Calculated properties

crystal, symmetry, system, theory, remark, result
gas-phase reaction WF5(NH2) → WF5 + NH2, -, -, a collision-limit estimate on PBE0-D3(BJ), not checked against measurements, log10 of the upper-bound first-order rate constant (s⁻¹) in the high-pressure limit at 200 °C -16.6; log10 of the upper-bound first-order rate constant (s⁻¹) in the high-pressure limit at 300 °C -10.4; log10 of the upper-bound first-order rate constant (s⁻¹) in the high-pressure limit at 400 °C -6.0
wurtzite AlN, -, "W dopant on an Al site, charge state +3, free-carrier scattering neglected, defect concentration 1 × 10²⁰ cm⁻³", r²SCAN + T-matrix and Boltzmann transport, this method missed its lab check on dopants that give free carriers; the defect's scattering is probably a little low, average rate of phonon scattering by defects at 2 THz from bond-stiffness changes alone 0.41 ns⁻¹; average rate of phonon scattering by defects at 3 THz from bond-stiffness changes alone 2.1 ns⁻¹; average rate of phonon scattering by defects at 4 THz from bond-stiffness changes alone 6.6 ns⁻¹; average rate of phonon scattering by defects at 6 THz from bond-stiffness changes alone 33 ns⁻¹; average rate of phonon scattering by defects at 8 THz from bond-stiffness changes alone 110 ns⁻¹; average rate of phonon scattering by defects at 12 THz from bond-stiffness changes alone 150 ns⁻¹
"amorphous mixed oxide of indium, gallium and zinc in the atomic proportions 1:3:6", -, "Zn atom (bonded to 4 O; 2.58 Å from the defect) at interstitial H (charge +1; as a hydroxyl; nearest metals Ga at 2.4 Å, Zn at 2.6 Å, Zn at 2.7 Å, Zn at 2.8 Å and Ga at 3.2 Å)", r²SCAN, such values missed their lab check; a learned potential made the glass, QCC C_Q for Zn-67 18.8 MHz; electric-field-gradient (EFG) asymmetry η 0.44
an isolated pair of neutral Cs and Au atoms, -, lowest electronic state found, scalar-relativistic r²SCAN, -, highest occupied molecular orbital energy at a separation of 0.4 Å -4.14 eV; highest occupied molecular orbital energy at a separation of 0.45 Å -4.34 eV; highest occupied molecular orbital energy at a separation of 0.5 Å -3.81 eV; highest occupied molecular orbital energy at a separation of 0.6 Å -4.59 eV; highest occupied molecular orbital energy at a separation of 0.7 Å -1.76 eV; highest occupied molecular orbital energy at a separation of 0.8 Å -2.61 eV
reaction NbCl2⁺(g) → NbCl⁺(g) + Cl(g), -, -, ωB97M-V//ωB97X-D3(BJ), not checked against measurements, dissociation energy (T = 0 K) 4.15 eV
gas-phase reaction CH3CH2SH + cyclo[CH2SiH2CH2SiH2] → CH3CH2SSiH2CH2SiH2CH3, -, second reactant: a molecular model of a carbosilane ring of two Si; surface modeled: a low-k organosilicate, ωB97X-D3(BJ), -, activation entropy ΔS‡ at 298 K and 1 bar for the singlet pathway from isolated reactants -173.9 J/(mol K); ΔZPVE from the separated reactants to the singlet TS -1.9 kJ/mol
amorphous In-Ga-Zn oxide (In:Ga:Zn = 1:3:2), -, "Zn atom (neighbours O at 1.91, 1.98 and 2.05 Å; H at 1.65 Å; nearest metal Ga at 3.03 Å; 1.65 Å from the defect) at interstitial H (charge -1; as H on metal; nearest metals Zn at 1.7 Å, Zn at 1.7 Å, Zn at 2.4 Å, Zn at 3.1 Å and In at 3.1 Å)", LAK ΔSCF on r²SCAN geometries, "not checked against measurements; a learned potential made the glass; usually not the lowest form at this charge; without the cell's charged background, about 0.2 eV higher per unit of positive charge", Zn 2p binding energy relative to the average for zinc in the defect-free film -0.25 eV
"Ir(111), with a quarter layer of O in fcc hollows (2×2)", -, "O atom (in C4O4W; bonded to C; O-C 1.17 Å) of reacted W(CO)6 (split into C4O4W (on Ir and O) and 2 × CO (on Ir)), coverage 0.98 per nm²", RPBE ΔSCF on r²SCAN+rVV10 geometries, "its lab check passed, but had no case like this; other products may be lower", O 1s XPS peak position on a Fermi-referenced binding-energy scale calibrated with one measured line 530.71 eV
C on S's site in free-standing monolayer 1T-SnS2, -, -, r²SCAN+rVV10 + SOC, such values missed their lab check, trap level E_t − E_v (0/−) 1.37 eV; trap depth E_c − E_t (0/−) 0.59 eV; vacuum-referenced (0/-1) charge transition level -5.75 eV
amorphous Al2SiO5 with one added Li atom, -, Fermi level at the middle of the band gap, r²SCAN, not checked against measurements; a learned potential made the glass, stable charge state q 1 e
P in place of one Ni atom in the top plane of the Ni-terminated δ-Ni2Si(100) surface, -, axes b < a < c, r²SCAN+rVV10 on rescaled rev-vdW-DF2 geometries, "the same calculation in rev-vdW-DF2 missed its lab check on pure metals; metastable, as the impurity lies lower away from the site", "solute segregation energy (zero at the corresponding site 4.4 Å deep, negative where this site is more stable) -2.72 eV"
aqueous-phase peracetic acid oxidation of the Ge-Si bond in a GeH(SiH3)F-SiH3 cluster representing SiGe, -, "explicit solvation by 3 extra waters, 1 molar etchant, oxidation in more than one elementary step", ωB97M-V/SMD//B3LYP-D4, this method missed its lab check; ωB97M-V's barriers for Ge and SiGe are far above those from measured etch rates, "largest free energy barrier at 25 °C measured from the reactants or any preceding minimum 88.7 kJ/mol; log10 of the pseudo-first-order Eyring rate constant per bond in s⁻¹ at 25 °C and 1 mol/L etchant -2.7; log10 k_Eyring (second order, per bond, k in L mol⁻¹ s⁻¹, dilute limit, 25 °C) -2.7"
cubic AlP, -, "B dopant on an Al site, neutral charge state, defect density 1×10²⁰ cm⁻³", HSE06 (partly with r²SCAN force constants) + T-matrix and Boltzmann transport, the same calculation in r2SCAN missed its lab check, avg. phonon-defect relaxation rate 1/τ_def (f = 1 THz) 0.057 ns⁻¹; avg. phonon-defect relaxation rate 1/τ_def (f = 1.5 THz) 0.33 ns⁻¹; avg. phonon-defect relaxation rate 1/τ_def (f = 2 THz) 1.3 ns⁻¹; avg. phonon-defect relaxation rate 1/τ_def (f = 3 THz) 11 ns⁻¹; avg. phonon-defect relaxation rate 1/τ_def (f = 4 THz) 48 ns⁻¹; avg. phonon-defect relaxation rate 1/τ_def (f = 6 THz) 110 ns⁻¹
dissociation of adsorbed NHCHCHN into adsorbed NCHCHN and H on the Al/Ni-terminated NiAl(110) surface, -, -, harmonic transition-state theory on r²SCAN+rVV10//rev-vdW-DF2, the same calculation in rev-vdW-DF2 missed its lab check on barriers, "lg(k_fwd/s⁻¹) at 200 °C 3.4; lg(k_fwd/s⁻¹) at 300 °C 5.0; lg(k_fwd/s⁻¹) at 400 °C 6.2; common logarithm of the rate constant of the back reaction in s⁻¹ per site, at 300 °C and unit coverages 2.3"
"amorphous mixed oxide of indium, gallium and zinc in the atomic proportions 5:1:3", -, "8 Ga atoms, pristine, quenched model 3", r²SCAN, such values missed their lab check; a learned potential made the glass, site-averaged absolute value of C_Q for ⁷¹Ga (all Ga sites) 14.3 MHz; ⁷¹Ga QCC C_Q (mean magnitude over the 4 atoms with oxygen coordination number 4) 12.1 MHz; ⁷¹Ga QCC C_Q (mean magnitude over the 4 atoms with oxygen coordination number 5) 16.4 MHz
β-Ga2O3, C2/m, "Cu dopant on a Ga site, charge 0, spin 1, on the Ga site with 6 O at a mean 2.00 Å, about Cs symmetry", HSE, -, total net spin on copper atoms 1.10 electrons; total net spin on gallium atoms 0.01 electrons; total net spin on oxygen atoms 0.90 electrons
gaseous AlMe2(NHtBu)⁻, -, "doublet, anion of: (tert-butylamido)dimethylaluminium", ωB97X-D3(BJ), the ion is at best metastable, Al–C interatomic distance (central atom to ligand) 2.006 Å; aluminum–nitrogen distance 1.859 Å; C-Al-C bond angle 112 degrees; θ_min(C–Al–N) 105 degrees; max. bond angle C-Al-N 114 degrees
cyclo-[C(C(CH)(CH2))CCHC(CH2)CHCH] on Ru(10-15), -, -, r²SCAN+rVV10//rev-vdW-DF2, the same calculation in rev-vdW-DF2 missed its lab check, formation energy referenced to gas-phase CH4 and H2 8.12 eV
amorphous TiO2 with 4.1×10¹⁴ OH/cm², -, "reaction TiCl4 → TiCl3* + Cl*, A = 1.46 nm², P = 10 Pa", transition-state theory on r²SCAN+rVV10, this method missed its lab check on sticking probabilities; one patch of a glass that a learned potential made; the adsorbed molecule has a nearly broken bond; with estimated vibrations, "log10 of the prefactor of the reaction from the adsorbed state in s⁻¹ at 250 °C 13.1; log k (base 10, k in s⁻¹) for the surface reaction from the adsorbed state at 250 °C 9.2"
α-cristobalite SiO2(101) surface with a single-silanol density of 4.9 nm⁻², -, "reaction O-Si(SiCl3)Cl2* + H2O → O-Si(SiCl3)Cl(OH)* + HCl (co-reactant's ligand exchange; following O-H* + Si2Cl6 → O-Si(SiCl3)Cl2* + HCl; the grafted Si is bonded to one O of the surface; SiCl3 = trichlorosilyl), slab model with a 1.63 nm² lateral cell", transition-state theory on HSE06-D3(BJ)//r²SCAN+rVV10, r2SCAN+rVV10 missed its lab check on barriers, log10 of the rate coefficient in s⁻¹ for crossing the barrier out of the adsorbed state at 300 °C 7.4; log10 of the rate coefficient in s⁻¹ for crossing the barrier out of the adsorbed state at 400 °C 8.1
gaseous SiI3, -, name: triiodosilyl radical, ωB97M-V//ωB97X-D3(BJ), not checked against measurements, VIE 7.99 eV; electron affinity (vertical) 2.42 eV; adiabatic electron affinity 3.35 eV; negative-ion vertical detachment energy 3.77 eV
"RuCp2 adsorbed on Co(0001), with a full layer of H in fcc hollows", -, "undissociated, 1.19 molecules/nm²", rev-vdW-DF2, not checked against measurements, "E_slab+ads − E_slab − E_ads,free -0.50 eV"
"hafnium-doped, cation-deficient Al0.75Sc0.25N, hexagonal BN-like polymorph with planarity enforced, 12.5% dopant and 4.17% compensating vacancies on cation sites", -, "relaxed lattice parameters and positions (zero stress), one Al28Sc12Hf6N48 SQS, no configurational averaging", HSE06 on r²SCAN+rVV10 geometries, not checked against measurements, ΔE_v relative to wurtzite (anion alignment) 0.59 eV; ΔE_c relative to wurtzite (anion-aligned) -0.24 eV
gas-phase dissociative electron attachment e⁻ + MgH(NEtMe) → Mg(NEtMe)⁻ + H, -, -, ωB97M-V//ωB97X-D3(BJ), not checked against measurements, thermodynamic threshold (T = 0 K) 1.94 eV
InGaZnO4, P2/m, "vacancy on the In sublattice, ordered-cation model, ground-state structure for each q", DD-r²SCAN, not checked against measurements, "V_rel (q = -3, E_F = VBM) 1.5 Å3; relaxation volume in charge state -3 with the Fermi level at the conduction band minimum -9.5 Å3; biaxial strain coefficient of the formation energy ((001) plane, tensile strain positive) in charge state -3, Fermi energy at the valence-band maximum -60 meV/%; formation energy change per unit tensile strain under [100] uniaxial stress, q = -3, E_F at the valence band maximum -2 meV/%"
pristine monoclinic HfO2(001), -, "surface O atom (bonded to 2 Hf; level with the adsorbate-free surface's top heavy atom) beside intact adsorbed pyridine, adsorbed at a surface density of 0.95 × 10¹⁴ per cm²", HSE06 ΔSCF on r²SCAN+rVV10 geometries, "its lab check passed, but had no case like this; the surface is metastable, as it has a lower form; a bond of the surface opens", O 1s XPS peak position on a binding-energy scale zeroed at the adsorbate-free surface's vacuum level and calibrated with one measured line 534.86 eV; O 1s chemical shift referenced to the substrate's own O 1s line -1.18 eV
a Si dangling bond (backed by two Ge and one O) with added Br near the interface of HfO2/SiO2 on Si0.75Ge0.25(001) strained to Si, -, "0.4 Å into the Si0.75Ge0.25 from interface 4, the lower (001) face of Si0.75Ge0.25 against SiO2", r²SCAN, one site in one model; shallow levels aren't counted; a lower structure may be missing, lowest-energy charge state over the entire Si0.75Ge0.25 bandgap 0.00 e
the 180° domain wall on (100) in polar orthorhombic (Pca21) Hf0.5Zr0.5O2, -, "with the tetragonal pattern kept and the polar layers shifted by half a cell, cations ordered in planes that alternate along c, at -1% biaxial strain across the polar axis", r²SCAN+rVV10, not checked against measurements, "domain wall energy 490.6 mJ/m²; energy barrier for collective wall migration by one step (O remains in its cation tetrahedron) 5.7 mJ/m²; field that eliminates the Peierls barrier for rigid wall motion at 0 K, with oxygen retained in its cation tetrahedron 0.76 MV/cm; polarisation jump ΔP across the wall, oxygen not leaving its cation tetrahedron 114.2 μC/cm²; expansion across the domain wall 8 pm"
"amorphous mixed oxide of indium, gallium and zinc in the atomic proportions 2:2:1", -, "In atom (with a share of the trapped electrons; neighbours O at 2.15, 2.19, 2.20 and 2.20 Å; nearest metal Ga at 2.57 Å; 2.91 Å from the defect) at interstitial H (charge -1; as a hydroxyl; nearest metals Ga at 2.3 Å, In at 2.7 Å, Ga at 2.9 Å, In at 2.9 Å and Ga at 2.9 Å)", r²SCAN, "such values missed their lab check, which had only other elements; a learned potential made the glass; metals trap two of the electrons, and in HSE06 such forms are almost never as stable as charge +1", ¹¹⁵In NQCC (C_Q) 239 MHz; electric-field-gradient (EFG) asymmetry η 0.75
amorphous In-Ga-Zn oxide (In:Ga:Zn = 3:1:2), -, "O atom (neighbours Ga at 1.82 Å (which has 4 O), Ga at 1.84 Å (4 O), In at 2.27 Å (6 O)), defect-free, quenched sample 4, 1 eV broadening, energy scale calibrated to ZnO's measured peak", r²SCAN with half a core hole, not checked against measurements; a learned potential made the glass, peak absorption cross section at the oxygen K edge (1st peak out of 4) 1.20 Mb; cross section at the 2nd of 4 maxima in the O K-edge NEXAFS 1.08 Mb; O K-edge NEXAFS cross section at the 3rd of 4 maxima 0.92 Mb; maximum cross-section of the 4th of 4 peaks in the O K-edge absorption spectrum 0.64 Mb
zero-bias MIM junction of FE Hf0.5Zr0.5O2(111) (Pca2_1) with Ru(0001) on both sides, -, "6 cation planes thick, ordered alloy, hcp Ru strained to fit the film, abrupt single-domain model, polarization counted from cubic fluorite, polarized from bottom to top, with one O vacancy just above cation plane 4 from the bottom (by its place in the cubic fluorite), on a site that is fourfold in the bulk, one per 45 Å², neutral cell, planes counted from the interface that the polarization points away from", r²SCAN+rVV10, not checked against measurements, defect-induced band shift in cation layer 1 with respect to the Fermi level -0.02 eV; defect-induced band shift in cation layer 2 with respect to the Fermi level -0.06 eV; defect-induced band shift in cation layer 3 with respect to the Fermi level -0.12 eV; defect-induced band shift in cation layer 4 with respect to the Fermi level 0.10 eV; defect-induced band shift in cation layer 5 with respect to the Fermi level -0.06 eV; defect-induced band shift in cation layer 6 with respect to the Fermi level -0.02 eV
amorphous gallium zinc oxide with an atomic Ga:Zn ratio of 1:1, -, "Ga atom (bonded to 4 O; 3.44 Å from the defect) at an O vacancy holding one H (charge -1; as H on metal; the missing O was bonded to 2 Ga and 2 Zn; nearest metals Zn at 1.9 Å, Ga at 2.1 Å, Ga at 2.1 Å, Zn at 2.2 Å and Zn at 3.2 Å)", r²SCAN, "not checked against measurements; a learned potential made the glass; metals trap two of the electrons, and in HSE06 such forms are almost never as stable as charge +1; without the cell's charged background, about 0.2 eV higher per unit of positive charge; with the core hole its sign may differ", Ga 1s XPS binding energy shift (initial-state approximation) referenced to the mean of all Ga sites in the defect-free film 0.57 eV; defect-induced initial-state shift in the Ga 1s binding energy of the same atom 0.00 eV